Calculated properties

With HSE06-D3(BJ)//r2SCAN+rVV10 with a CCSD(T) cluster correction, we obtain for the etch step (*Si)3Si(OH) + H2O(g) → (*Si)2Si(OH)2 + *SiH (H2O breaking the Si-Si back bond) on H-Si(111) surface with each top Si atom singly terminated (1.15 nm² cell) (remark: not checked against measurements) an E_ads = E(surface + reactant) − E(surface) − E(reactant) of -0.39 eV and an energy of reaction (infinitely separated reactants to product) of -0.12 eV.